DFT results

compound & symmetry & case & theory & remark & result \\
\hline
amorphous In-Ga mixed oxide with a molar In-to-Ga ratio of 1:1 & - & Ga atom (with a share of the trapped electrons; neighbours O at 1.87, 1.95 and 1.96 Å; nearest metal In at 3.06 Å; 1.57 Å from the defect) at an O vacancy (charge 0; the missing O was bonded to 3 In and 1 Ga; nearest metals Ga at 1.6 Å, In at 2.1 Å, In at 2.3 Å, In at 2.6 Å and In at 3.2 Å) & r2SCAN & such values missed their lab check; a learned potential made the glass; the sign means little, as η is near 1 & quadrupole coupling C_Q of ⁷¹Ga 11.2 MHz; field-gradient asymmetry η 0.90 \\
amorphous InGaZnO4 & - & one Kr atom & rev-vdW-DF2 on r2SCAN+rVV10 geometries & not checked against measurements; a learned potential made the glass; in some cells the energy may include a settling of the glass & solution energy at the lowest site (from the free gas, negative if bound, median over 5 cells) 1.92 eV \\
HfZrO4 & Pc, monoclinic & Ta_Hf–O_i center, polar orthorhombic phase, Hf and Zr in alternate (001) planes, charge -2, spin 1/2, about C1 symmetry, nucleus: O with 1 Ta at 2.12 Å, 2 Zr at 2.17 to 2.21 Å and 1 Hf at 2.27 Å, 2.12 Å from the atom with the most spin & HSE06 & - & isotropic ¹⁷O hyperfine coupling a 0.53 MHz; axial ¹⁷O hyperfine coupling b (A∥ = a + 2b) -3.42 MHz; quadrupole coupling eQVzz/h of ¹⁷O 1.46 MHz; field-gradient asymmetry η 0.66; net spin on the atom (in its Voronoi cell) 0.033 electrons; net p spin on the atom (in its PAW sphere) 0.006 electrons \\
antipolar Hf0.5Zr0.5O2 (Pbca, No. 61) with 3.12% N occupancy of the anion positions and 1.56% of the O positions unoccupied to compensate & - & in-plane cell vectors of the polar phase's (111) plane scaled by +2% biaxial strain, own orientation of lowest energy, one special quasi-random Hf16Zr16O61N2 cell & r2SCAN & not checked against measurements & energy relative to the polar Pca21 film -0.9 meV per formula unit \\
amorphous indium gallium zinc oxide with an atomic ratio of In:Ga:Zn = 2:3:1 & - & O atom (neighbours Ga at 1.82 Å (which has 4 O), Ga at 1.86 Å (4 O), In at 2.19 Å (5 O); 3.24 Å from the defect) at an O vacancy holding one H (charge -1; as H on metal; the missing O was bonded to 1 In, 1 Ga and 2 Zn; nearest metals Zn at 1.8 Å, Zn at 1.9 Å, Ga at 2.1 Å, In at 2.4 Å and In at 3.4 Å) & LAK on r2SCAN geometries & such values missed their lab check; a learned potential made the glass; metals trap two of the electrons, and in HSE06 such forms are almost never as stable as charge +1 & quadrupole coupling C_Q of ¹⁷O 4.29 MHz; field-gradient asymmetry η 0.65 \\
Zr-O bond breaking by H3PO4(aq) in ZrO2 modeled as a Zr(OH)3-OZr(OH)3 cluster & - & 4 additional explicit water molecules, 1 M etchant, pathway in which the metal first binds the incoming group & PBE0-D3(BJ)/SMD//B3LYP-D4 & this method missed its lab check; a lower path may exist; the metal has fewer neighbors than in many solids, so may react far more easily than its film; the metal may hold too few waters; ωB97M-V's barriers on metals are below measured ones; forms with a further bridge, which can be much lower, were left out & Gibbs energy barrier at 25 °C (largest rise from the reactants or any minimum reached first, even off the path) 57.8 kJ/mol; log10 of the Eyring rate per bond in s⁻¹ (25 °C, 1 mol/L of etchant) 2.7 \\
wurtzite AlN & - & Hf_Al–Ti_Al center, charge -1, spin 3/2, about C1 symmetry, nucleus: Hf with 4 N at 2.02 to 2.15 Å, part of the defect, 2.75 Å from the atom with the most spin & DD-PBE0 on HSE06 geometries & hardly checked against measurements for such a metal; the ground state is unsure; the orbital term is left out, and may be large; the isotropic part lacks core polarization & isotropic ¹⁷⁷Hf hyperfine coupling a 53.6 MHz; axial ¹⁷⁷Hf hyperfine coupling b (A∥ = a + 2b) 9.49 MHz \\
fourth transition state in the aqueous cleavage of the Ge-O bond of Ge(OH)3-OGe(OH)3 (a cluster model of GeO2) by acid hydrolysis with H3O⁺ & - & 6 further explicit waters, etchant at 1 mol/L, associative path; at this point: Ge-O breaks & B3LYP-D4/C-PCM & - & Ge-O distance (bond to the leaving group) 2.436 Å; magnitude of the imaginary frequency 57 cm-1 \\